Calculated properties

r²SCAN+rVV10 with HSE06 band edges run on YBiSe3 (P2_1/m), Bi on the Se site, Wyckoff position 2e at (0.75, 0.25, -0.02) (remark: further charges may be stable) finished: zero phonon line (electron capture at charge 0) = 1.15 eV, relaxation energy (electron capture at charge 0) = 0.28 eV, mean phonon energy (electron capture at charge 0) = 16 meV, lower bound on the Huang Rhys factor (electron capture at charge 0) = 18.2, classical barrier to nonradiative capture (electron capture at charge 0) = 0.66 eV, emission peak if radiative (electron capture at charge 0) = 0.86 eV
r²SCAN run on ErCoGa5 (P4/mmm), (1 0 1) slab, outermost layer Er, subsurface Ga and, on the other side, outermost layer Ga, subsurface Ga and CoGa finished: mean surface energy = 1.40 J/m², mean tensile surface stress averaged over directions = 1.9 N/m
r²SCAN run on CuB0.75Ga0.25S2 (I-42d), disordered solid solution finished: energy of formation = -0.5 eV/atom
HSE run on CeS2I2 (P-1) finished: calculated layer band gap = 1.83 eV
r²SCAN+rVV10 run on Na2O2·8H2O (C2/c), (0 0 1) slab, outermost layer OH (out of O2H3), subsurface O2H3, from the bulk band edges finished: ionization energy = 5.0 eV
DD-RSH-CAM run on La3CuGeSe7 (P63), Se vacancy, site 6c at 0.1 0.58 0.26 (remark: further charges may be stable) finished: transition level above valence band (+2/0) = 0.86 eV, transition level below conduction band (+2/0) = 1.59 eV
r²SCAN run on tetragonal PtO, (1 0 1) slab, outermost layer O, subsurface 2 Pt finished: work function = 5.6 eV
r²SCAN+rVV10 with HSE06 band edges run on As2SO6 (P2_12_12), substitutional Sn on the As site finished: transition level above valence band (+1/0) = 1.47 eV, transition level below conduction band (+1/0) = 4.32 eV, transition level above valence band (0/-1) = 1.86 eV, transition level below conduction band (0/-1) = 3.93 eV
r²SCAN with HSE06 band edges run on Na3AsS3 (P2_13), Na monovacancy, 4a site (0.08, 0.08, 0.08), most favorable growth conditions for the defect (remark: further charges may be stable) finished: formation energy with Fermi level in mid gap = 0.01 eV
HSE run on Cs3Zr7BCl20 (R-3c), (10-11) slab, outermost layer Cl, subsurface 2 Cl (out of ZrCl3), ZrCl2 (out of ZrCl4), ZrCl2 (out of ZrCl3) and Cl, from the bulk band edges finished: ionization energy = 5.5 eV
r²SCAN with HSE06 band edges run on Li2O2 (P-62m), interstitial H atom, chemical potentials set by the host's decomposition products (remark: further charges may be stable) finished: formation energy with Fermi level at valence band top (charge +1) = 1.41 eV, formation energy with Fermi level at valence band top (charge 0) = 1.01 eV, formation energy with Fermi level at valence band top (charge -1) = 2.56 eV
HSE run on MgCdSe2 (P-4m2), In on Cd's site (remark: further charges may be stable) finished: transition level above valence band (+1/0) = 2.46 eV, transition level below conduction band (+1/0) = 0.04 eV